dissociation of RuH₂F₂ into RuH₂F and F in the gas phase by CCSD(T)//ωB97X-D3(BJ) (remark: not checked against measurements; a species has a lower, rearranged form) => D_0 4.91 eV